1. monoclinic HfO$_{2}$, indium at the hafnium position paired with lanthanum at the hafnium position: HSE metastable transition level ε(−1/−2) measured from the VBM 1.29 eV, metastable transition level ε(−1/−2) measured down from the CBM 4.39 eV